D03 Fe$_3$Ge was studied in DFT-r2SCAN, where its density equals 8.38 g cm⁻³, its energy relative to competing phases equals 65 meV per atom, its cohesive energy (E$_{coh}$) equals 4.48 eV per atom and its Fermi-level density of states equals 0.71 per eV per atom.
Within rev-vdW-DF2, HgTaS$_2$ in Pmc2$_1$ is found to have a density of 8.44 g cm⁻³ and a Fermi-level density of states of 0.49 per eV per atom.
Al$_2$(CN$_2$)Br$_4$ in C2/m was studied in r2SCAN+D4, where its density equals 2.85 g cm⁻³ and its energy relative to competing phases equals 59 meV per atom.
NaZnP in P2$_1$3 was studied in r2SCAN+rVV10, where its density equals 3.23 g cm⁻³, its energy relative to competing phases equals 84 meV per atom and its cohesive energy (E$_{coh}$) equals 2.57 eV per atom.
KBaNb2N4 in P4mm, #99 was studied in DFT-r2SCAN, where its density equals 5.16 g cm⁻³, its energy relative to competing phases equals 35 meV per atom, its cohesive energy (E$_{coh}$) equals 5.47 eV per atom and its Fermi-level density of states equals 0.24 per eV per atom.
tetragonal YNbO$_4$ in I4$_1$/a was studied in r2SCAN+rVV10, where its density equals 5.56 g cm⁻³, its energy relative to competing phases equals -114 meV per atom and its cohesive energy (E$_{coh}$) equals 7.27 eV per atom. In experiments on it, the density is 5.7 g/cm³ (fergusonite, tetragonal, natural mineral).
Within DFT-r2SCAN, AcGaO$_3$ in R$\bar{3}$c is found to have a density of 9.30 g cm⁻³, an energy relative to competing phases of -46 meV per atom and a cohesive energy (E$_{coh}$) of 5.94 eV per atom.
Within DFT-r2SCAN, LiPt$_2$Bi$_3$ in R3m is found to have a density of 11.85 g cm⁻³, an energy relative to competing phases of 29 meV per atom, a cohesive energy (E$_{coh}$) of 3.65 eV per atom and a Fermi-level density of states of 0.46 per eV per atom.
CaGa2Br5Cl in Pnma was studied in r2SCAN+rVV10, where its density equals 3.89 g cm⁻³, its energy relative to competing phases equals 11 meV per atom and its cohesive energy (E$_{coh}$) equals 3.29 eV per atom.
Within r2SCAN+rVV10, MoSBr in F$\bar{4}$3m is found to have a density of 5.60 g cm⁻³, an energy relative to competing phases of -44 meV per atom and a cohesive energy (E$_{coh}$) of 4.45 eV per atom.
Y4Pb2SnSi in Amm2 was studied in DFT-r2SCAN, where its density equals 7.08 g cm⁻³, its energy relative to competing phases equals 57 meV per atom and its Fermi-level density of states equals 0.54 per eV per atom.
chalcopyrite LiInTe$_2$ in I$\bar{4}$2d was studied in r2SCAN+rVV10, where its density equals 4.79 g cm⁻³, its energy relative to competing phases equals -31 meV per atom and its cohesive energy (E$_{coh}$) equals 3.07 eV per atom. In the lab, LiInTe2 (I-42d) shows a density of 4.87 g/cm³ (tetragonal).
NbSBr$_2$ in C2 was studied in r2SCAN+D4, where its density equals 4.40 g cm⁻³ and its energy relative to competing phases equals 145 meV per atom.
Within DFT-r2SCAN, SrAgAs in P63/mmc is found to have a density of 6.01 g cm⁻³, an energy relative to competing phases of -62 meV per atom and a cohesive energy (E$_{coh}$) of 3.43 eV per atom.
KBr$_3$ in R$\bar{3}$m was studied in r2SCAN+rVV10, where its density equals 3.65 g cm⁻³, its energy relative to competing phases equals 55 meV per atom and its cohesive energy (E$_{coh}$) equals 2.32 eV per atom.
Within r2SCAN+rVV10, BaSrNI in R$\bar{3}$m is found to have a density of 5.27 g cm⁻³, an energy relative to competing phases of 8 meV per atom and a cohesive energy (E$_{coh}$) of 3.93 eV per atom.
Within r2SCAN+rVV10, delafossite CuTaN2 in R-3m is found to have a density of 9.21 g cm⁻³, an energy relative to competing phases of 145 meV per atom and a cohesive energy (E$_{coh}$) of 6.25 eV per atom.
Within DFT-HSE06, LaMgGeH in P4/nmm is found to have a density of 5.21 g cm⁻³.
LuB$_2$C$_2$ in P4/mbm was studied in DFT-r2SCAN, where its density equals 7.57 g cm⁻³, its energy relative to competing phases equals 30 meV per atom, its cohesive energy (E$_{coh}$) equals 6.87 eV per atom and its Fermi-level density of states equals 0.15 per eV per atom.
BaTaO$_2$N in Pmc2$_1$ was studied in r2SCAN+rVV10, where its density equals 8.70 g cm⁻³ and its cohesive energy (E$_{coh}$) equals 6.94 eV per atom.
Within DFT-PBEsol, In$_2$Te in P4/nmm is found to have a density of 6.93 g cm⁻³ and a Fermi-level density of states of 0.28 per eV per atom. As measured, In2Te (phase not stated) has a density of 6.47 g/cm³.
Tl$_2$Cd$_2$TeO$_6$ in C2/m was studied in r2SCAN+rVV10, where its density equals 7.94 g cm⁻³, its energy relative to competing phases equals 47 meV per atom and its cohesive energy (E$_{coh}$) equals 3.61 eV per atom.
Within DFT-r2SCAN, chalcopyrite CuGaS$_2$ is found to have a density of 4.41 g cm⁻³, an energy relative to competing phases of -68 meV per atom and a cohesive energy (E$_{coh}$) of 3.87 eV per atom. As measured, CuGaS2 (I-42d) has a density of 4.35 g/cm³ (gallite, calculated from X-ray cell).
Ge2(BO3)Br in P321 was studied in r2SCAN+rVV10, where its density equals 4.08 g cm⁻³, its energy relative to competing phases equals 118 meV per atom and its cohesive energy (E$_{coh}$) equals 5.03 eV per atom.
Within DFT-PBEsol, KAcHf$_2$O$_6$ in Pmn2$_1$ is found to have a density of 8.63 g cm⁻³.
montroydite (HgO) in Pnma was studied in r2SCAN+rVV10, where its density equals 11.22 g cm⁻³, its energy relative to competing phases equals -417 meV per atom and its cohesive energy (E$_{coh}$) equals 2.24 eV per atom. In the lab, HgO (Pnma) shows a density of 11.1 g/cm³ (red, orthorhombic, 298 K) and a cohesive energy of 400 kJ/mol, or 2.07 eV per atom (heats of formation).
SrAg$_2$Bi$_2$ in P4/nmm was studied in DFT-r2SCAN, where its density equals 8.43 g cm⁻³, its energy relative to competing phases equals 55 meV per atom, its cohesive energy (E$_{coh}$) equals 2.80 eV per atom and its Fermi-level density of states equals 0.27 per eV per atom.
Within r2SCAN+U, monoclinic LiMnO$_2$ in C2/m is found to have a density of 4.22 g cm⁻³ and an energy relative to competing phases of 15 meV per atom. In experiments on LiMnO2 (orthorhombic, Pmmn), the density is 4.2 g/cm³.
Within r2SCAN+rVV10, Hf2Pd in I4/mmm is found to have a density of 13.47 g cm⁻³, an energy relative to competing phases of -62 meV per atom, a cohesive energy (E$_{coh}$) of 6.46 eV per atom and a Fermi-level density of states of 0.56 per eV per atom.
orthorhombic ZnCl$_2$ was studied in rev-vdW-DF2, where its density equals 3.06 g cm⁻³ and its energy relative to competing phases equals 5 meV per atom. Experimentally, ZnCl2 (Pna21) has a density of 2.98 g/cm³ (δ, calculated from lattice parameters).
Within r2SCAN+D4, Hg$_2$UO$_4$ in P2/m is found to have a density of 9.26 g cm⁻³ and an energy relative to competing phases of -12 meV per atom.
RbTi$_2$O$_2$F$_5$ in Pmmm was studied in DFT-r2SCAN, where its density equals 3.43 g cm⁻³ and its cohesive energy (E$_{coh}$) equals 5.44 eV per atom.